DFT results

Mg3Fe2O7 (Cmc21); r²SCAN+U; calculated bandgap 0.53 eV
Li3CuO3 (P42/mnm); DFT-r2SCAN; calculated bandgap 1.59 eV [observed: Li3CuO3 (phase not stated): band gap = 0.88 eV (298 K, n-type)]